Simulation summary

HSE06 hybrid DFT predicts that a S-on-N substitution adjacent to a Fe-on-Ga substitution in hexagonal gallium nitride (charge 0, spin 2, about Cs symmetry, nucleus: Ga with 4 N at 1.92 to 1.97 Å, 2.88 Å from the atom with the most spin, mean of 2 alike) (remark: the isotropic part lacks core polarization) has a gallium-69 contact hyperfine constant of 3.94 MHz and an axial hyperfine coupling constant b of ⁶⁹Ga (with A∥ = a + 2b) of 0.67 MHz.